1. TiLaZrSiOx glass (Ti:La:Zr:Si = 35:32:18:15): r²SCAN+rVV10 (remark: a learned potential made the glass) ρ 4.826 g/cc, Young's modulus (Y) 87.3 GPa, mean coordination of the cations 6.04, mean bond distance 2.170 Å, energy of formation from the elements -3.51 eV atom⁻¹
2. Hf-Al-O-N glass (cation ratio Hf:Al = 75:25, N/(N+O) = 0.11): DFT (r2SCAN) (remark: a learned potential made the glass) static k value 17.8
3. SiBCN glass (atomic ratio Si:B:C:N = 48:17:24:11, ρ = 2.307 g/cm³): r²SCAN with HSE06's shift (remark: a learned potential made the glass; this method failed a lab check: refractive index) refractive index n at λ = 633 nm 3.131
4. ZnGaSnOx glass (Zn:Ga:Sn = 52:32:16): DFT (r2SCAN) (remark: a learned potential made the glass) static k value 13.3